crystal	symmetry	system	theory	result
trigonal PbGe2Se3	P-3m1, No. 164	biaxial ε_∥ = +1.6%, (0001) plane	MACE-MPA-0 (machine-learned potential)	mean atomic volume 25.3 Å3/atom
Al4P3As	Cm	-2.4% uniaxial strain along [010]	GLLB-SC	directional harmonic mean hole mass ⟨1/m_h*⟩⁻¹ 0.363 m₀